{"compound": "Cu₂SiS₃", "space_group": "Cmc2₁", "system": "(100) facet, d_slab = 10.8 Å", "method": "DFT (LDA)", "EA [eV]": 3.76}
{"compound": "AsP", "space_group": "P3m1", "system": "atomically thin sheet, layer number N = 1", "method": "HSE06+D3(BJ)", "remark": "doubtful", "EA [eV]": 3.97}
{"compound": "B₅N₄P", "space_group": "I4̄", "system": "(100) facet, d_slab = 12.1 Å", "method": "DFT (r2SCAN)", "EA [eV]": 4.50}
{"compound": "CdSn2I6", "space_group": "C2/m", "system": "sheet, 1 layer", "method": "rVV10", "EA [eV]": 4.11}
{"compound": "titanium(III) oxide (Ti₂O₃)", "system": "(112̄0) slab, film thickness ~8 Å", "method": "hybrid DFT (HSE06)", "remark": "doubtful", "EA [eV]": 3.49}
{"compound": "Cs₂TeO₂F₄", "space_group": "C2/m", "system": "(010) facet, d_slab = 9.4 Å", "method": "hybrid DFT (HSE06)", "EA [eV]": 2.23}
{"compound": "BaZn₂Sb₂", "space_group": "P3̄m1", "system": "(112̄0) facet, d_slab = 9.1 Å", "method": "hybrid DFT (HSE06)", "EA [eV]": 2.60}
{"compound": "Cd2Zn3S4Se", "space_group": "Imm2", "system": "(010) surface, 7.9 Å film", "method": "HISS", "EA [eV]": 3.56}
{"compound": "KZnP", "system": "(11-20) film, about 8 Å thick, with Na for the outermost K", "method": "N12-SX", "EA [eV]": 2.58}
{"compound": "Ba₂SnTe₃", "space_group": "P3̄m1", "system": "(112̄0) facet, d_slab = 9.5 Å", "method": "DFT (r2SCAN)", "EA [eV]": 2.37}
{"compound": "magnesium cyanamide (MgCN₂)", "system": "(112̄0) slab, approximately 8 Å thick, with Ba on the outermost Mg sites", "method": "DFT (PBEsol)", "EA [eV]": 0.77}
{"compound": "Sc₂In₂GaN₅", "space_group": "Immm", "system": "(010) facet, d_slab = 9.1 Å", "method": "DFT (r2SCAN)", "EA [eV]": 3.14}
{"compound": "ordered SrSe₀.₈Te₀.₂", "space_group": "I4/m", "system": "(001) facet, d_slab = 6.3 Å", "method": "r²SCAN+D3(BJ)", "EA [eV]": 1.96}
{"compound": "Cu₂SnCl₆", "system": "V_Sn[0] in a sheet, 36-atom host supercell", "method": "HSE12s", "EA [eV]": 5.39}
{"compound": "LiCrBr₄", "system": "atomically thin sheet", "method": "HISS", "EA [eV]": 4.94}
{"compound": "NaBeP", "space_group": "P4/nmm", "system": "(100) facet, d_slab = 13.1 Å", "method": "sX-LDA", "EA [eV]": 2.47}
{"compound": "Ag₂Au₂AsF", "space_group": "Fdd2", "system": "(010) facet, d_slab = 3.6 Å", "method": "hybrid DFT (HSE06)", "EA [eV]": 3.46}
{"compound": "GaAl₂BN₄", "space_group": "I4̄", "system": "(100) facet, d_slab = 4.2 Å", "method": "hybrid DFT (HSE06)", "EA [eV]": 3.29}
{"compound": "SrS2O6", "space_group": "R3", "system": "sheet, 1 layer", "method": "HSE06+D3", "EA [eV]": 1.77}
{"compound": "Cs₂AgAuCl₆", "space_group": "I4/mmm", "system": "(100) facet, d_slab = 3.6 Å", "method": "HISS+SOC", "EA [eV]": 4.35}
{"compound": "Pd₂TeSe₆", "space_group": "P3̄1m", "system": "(112̄0) facet, d_slab = 6.7 Å", "method": "HSE12s", "EA [eV]": 4.71}
{"compound": "sodium azide (NaN₃)", "space_group": "R3̄m", "system": "(101̄0) facet, d_slab = 6.3 Å", "method": "DFT (r2SCAN)", "EA [eV]": 2.58}
{"compound": "Na₄InBr₅", "system": "(100) slab, t_film ≈ 14 Å, surface ∥ parent {310}_cubic, outermost Na → Li", "method": "HISS", "EA [eV]": 1.85}
{"compound": "Si₇C", "space_group": "I4̄2m", "system": "(100) facet, d_slab = 5.2 Å", "method": "hybrid DFT (HSE06)", "EA [eV]": 4.09}
{"compound": "scandium(III) selenide (Sc₂Se₃)", "space_group": "R3̄m", "system": "atomically thin sheet, layer number N = 1", "method": "sX-LDA", "EA [eV]": 5.01}
{"compound": "BaBePH", "space_group": "P3m1", "system": "(112̄0) facet, d_slab = 17.9 Å", "method": "DFT (r2SCAN)", "EA [eV]": 2.05}
{"compound": "AgBGeO₄", "space_group": "I4̄", "system": "(100) facet, d_slab = 12.1 Å", "method": "LAK", "EA [eV]": 3.42}
{"compound": "Ag₂CdGeSe₃Te", "space_group": "Cm", "system": "(010) facet, d_slab = 12.6 Å", "method": "DFT (LDA)", "EA [eV]": 5.02}
{"compound": "Mg6Bi2N", "space_group": "Fm-3m", "system": "(111) surface, 10.4 Å film", "method": "mTASK", "EA [eV]": 2.31}
{"compound": "RbAgO₂", "space_group": "Cmcm", "system": "(100) facet, d_slab = 11.6 Å", "method": "hybrid DFT (HSE06)", "EA [eV]": 2.65}
{"compound": "Re₂SSe₂Te", "space_group": "P1̄", "system": "atomically thin sheet, layer number N = 1", "method": "LAK", "EA [eV]": 3.81}
{"compound": "AgPbI₃", "space_group": "Cmc2₁", "system": "atomically thin sheet, layer count 2", "method": "HSE06+D3(BJ)", "EA [eV]": 3.59}